{"formula": "GeSb2Se2Te2", "sg": "R3m", "case": "substitutional Cd impurity at the Sb site (next to 6 Se), substitution level 1/8", "xc": "LDA", "remark": "doubtful: it includes the strain energy of another functional's geometry", "substitution energy [eV]": -0.48}